Calculated properties

compound  space group  system  method  remark  top optical phonon [cm-1]
Ti2Rh  I4/mmm  (100) biaxial strain, ε = -0.5%  DFT (PBEsol)  without LO-TO splitting  349
NbPt2  Immm  -  DFT (PBEsol)  without LO-TO splitting  199
TiNb5Sb2  P-4m2  -  MACE-MPA-0 (machine-learned potential)  without LO-TO splitting  233
TaRh  Cmcm  -  PET-MAD-S 1.6 (machine-learned potential)  without LO-TO splitting  215